First-principles data

| crystal | symmetry | system | theory | result |
|---|---|---|---|---|
| tetragonal ZrPd2Ag | P4/mmm | - | DFT-r2SCAN | E_f -0.55 eV/atom |
| Mg3TiRh4 | P4/mmm | Pt substituting for Rh, 1 in 16 | PET-OMat-S (machine-learned potential) | ΔE_sub -0.72 eV |